Si(100)-(2×1):H with one H on each dimer atom, etch step (*Si)2(*SiH)SiH + HBr(g) → (*Si)2(*SiH)SiBr + H2(g) (HBr replacing H), in-plane supercell area: 1.18 nm2 / r²SCAN+rVV10 / silicon-bromine distance in the transition-state geometry, for the bond that forms: 2.92 Å / H-H distance at the transition state (a bond that the reaction forms): 0.86 Å / Br-H separation at the saddle point (bond broken in the reaction): 1.97 Å / Si-H separation at the saddle point (bond broken in the reaction): 1.77 Å / ν_imag of the transition state (lower bound): 608 cm⁻¹